compound  symmetry  system  method  net spin on the atom (in its Voronoi cell) [electrons]  net d spin on the atom (in its PAW sphere) [electrons]
hexagonal La2O3  P-3m1  Co on La's site, charge -2, spin 1, about C1 symmetry, nucleus: La with 7 O at 2.36 to 2.80 Å, 4.02 Å from the atom with the most spin, mean of 2 alike  HSE06  0.002  0.001